Formula & System & Method & Remark & Lower limit of log10 of the uptake rate on molybdenum (110) over that on fluorinated SiO₂ at 250 °C & Lower limit of log10 of the uptake rate on molybdenum (110) over that on fluorinated SiO₂ at 400 °C & Lower limit of log10 of the uptake rate on molybdenum (110) over that on fluorinated SiO₂ at 550 °C & Upper bound of lg(r(Mo(110))/r(F-terminated SiO₂)) at T = 250 °C & Upper bound of lg(r(Mo(110))/r(F-terminated SiO₂)) at T = 400 °C & Upper bound of lg(r(Mo(110))/r(F-terminated SiO₂)) at T = 550 °C \\
\hline
uncovered Mo(110) versus amorphous SiO₂ with a surface density of 4.1 F per nm² & initial uptake of MoOCl4 with no inhibitor, precursor partial pressure 10 Pa & transition-state theory on optB88-vdW//r²SCAN+rVV10 (no better than guessing on published processes) & r2SCAN+rVV10 missed its lab check on sticking probabilities; first steps on ideal surfaces, not a film's selectivity; one patch of a glass that a learned potential made; the limits are for a further step that takes 1 s or no time; the slab has a lower form; this approach missed its lab check on selectivity; uptake on Mo(110) may be too high; uptake on fluorinated SiO2 is rough & 10.4 & 9.1 & 8.2 & 13.0 & 14.0 & 14.7 \\